DFT (LDA) predicts that Zn2AsBr in R3m (+0.75% uniaxial strain along [11-20]) has a mean transverse strain of -0.264 %.